| Crystal | System | Method | Transition-state interatomic distance of the B–N bond made in the reaction [angstrom] | Transition-state interatomic distance of the N–H bond broken in the reaction [angstrom] | Transition-state interatomic distance of the B–Cl bond broken in the reaction [angstrom] | Lower bound on ν‡ (imaginary mode, absolute value) [1/cm] |
|---|---|---|---|---|---|---|
| β-Si3N4(0001) with 6.0 surface NH2 and 6.0 surface NH species per square nanometre | reaction N-BCl2* + NH3 + NH3 → N-BCl(NH2)* + NH3·HCl (co-reactant's ligand exchange; following N-H* + BCl3 → N-BCl2* + HCl; the grafted B is bonded to one NH of the surface), 1.50 nm² slab cell | r²SCAN+rVV10 | 1.48 | 1.32 | 3.66 | 608 |